DFT results

Calculations on H interstitial near the amorphous Al$_{2}$O$_{3}$/amorphous InGaZn$_{4}$O$_{7}$ interface (depth of 1.1 Å in amorphous Al$_{2}$O$_{3}$ from interface 1, 1 O neighbor(s) in charge state +1, 1 Ga and 1 Zn neighbor(s) in charge state -1) with r2SCAN (remark: one site in one model; shallow levels aren't counted) yield a stable charge across the gap of amorphous InGaZn4O7 of 1 e.
Calculations on interstitial H near the interface of amorphous HfO2 on amorphous InGaZn4O7 (1.6 Å into the amorphous InGaZn4O7 from interface 2, bonded to 1 O at charge +1, bonded to 1 Hf + 2 Zn at charge -1) with r2SCAN (remark: one site in one model; shallow levels aren't counted) yield a stable charge across the gap of amorphous InGaZn4O7 of 1 e.